- HfO₂:(Ca,Ta) in the polar Pca2₁ phase, on 6.25% and 12.5% of cation sites respectively, cell relaxed to zero stress, single Hf₂₆Ta₄Ca₂O₆₄ SQS, all units switched together via the tetragonal structure: PBEsol (remark: not checked against measurements) polarization reversal barrier 64.3 meV per formula unit, ΔE between final and initial polarization states, E_final − E_initial, with dopants kept on their original sites -13.5 meV per formula unit, switched charge density along c divided by two (Ps) 53.5 μC/cm2
- gas-phase protolysis Nb((CH3)3CN)(N(CH3)2)3 + (CH3)2NNH2 → Nb(CH3N(CH3)NH)((CH3)3CN)(N(CH3)2)2 + HN(CH3)2: transition-state theory with Eckart tunneling on PBE0-D3(BJ)//ωB97X-D3(BJ) (remark: the same calculation in ωB97M-V missed its lab check on rates) base-10 logarithm of the limiting high-pressure rate constant k∞ in cm³ molecule⁻¹ s⁻¹ at 100 °C -19.2, base-10 logarithm of the limiting high-pressure rate constant k∞ in cm³ molecule⁻¹ s⁻¹ at 200 °C -18.7, base-10 logarithm of the limiting high-pressure rate constant k∞ in cm³ molecule⁻¹ s⁻¹ at 300 °C -18.3, base-10 logarithm of the limiting high-pressure rate constant k∞ in cm³ molecule⁻¹ s⁻¹ at 400 °C -18.0